alpha-quartz SiO2 (P3221), Mg on Si's site next to interstitial K, charge -1, atom: K with 9 O at 2.40 to 3.01 Å, 1 Mg at 2.80 Å and 2 Si at 3.04 to 3.08 Å, part of the defect by HSE06 ΔSCF on r2SCAN geometries (remark: such values missed their lab check, which had only other elements) => ΔE_B(K 2p) relative to K_i (q = +1) -2.31 eV